Sr2FeTaO6 (space group P4/mmm, no. 123) by WC => net magnetic moment 0.4 μB/atom
RhCo3C (space group Pm-3m, no. 221), same cell size and shape as RhCo3N by r2SCAN => net magnetic moment 1.3 μB/atom
VTiNbS6 (space group R3, no. 146), same cell size and shape as VHfNbS6 by TASK => net magnetic moment 0.2 μB/atom
RuFe2Al3 (space group P4/mmm) by r2SCAN+SOC => net magnetic moment 0.5 μB/atom
CoPd2Ni2 (space group I4mm, no. 107) by LDA => net magnetic moment 0.7 μB/atom
Hf2VS2Se4 (space group Cm, no. 8), -1% (001) biaxial strain by rev-vdW-DF2 => net magnetic moment 0.1 μB/atom
Fe5Co3PtNi (space group P4mm) by PBEsol => net magnetic moment 1.9 μB/atom
trinickel silicide (Ni3Si) (space group Fm-3m, no. 225), same cell size and shape as Mn3Si by LDA => net magnetic moment 0.0 μB/atom